DFT results

CuAl3 (space group No. 221) by DFT (PBEsol) → transverse speed of sound in a polycrystal 3.117 km/s, elastic Debye temperature 423.9 K
Mg2SnSe3 (space group Immm) by r2SCAN meta-GGA → transverse speed of sound in a polycrystal 2.656 km/s, elastic Debye temperature 308.7 K
In2GaAl2P5 (space group No. 160) by DFT (PBEsol) → transverse speed of sound in a polycrystal 3.247 km/s, elastic Debye temperature 382.8 K
ScIn2GaO6 (space group R-3), R-3 order with 100% unlike pairs by SevenNet-0+D3(BJ) (machine-learned potential) → transverse speed of sound in a polycrystal 3.165 km/s, elastic Debye temperature 463.1 K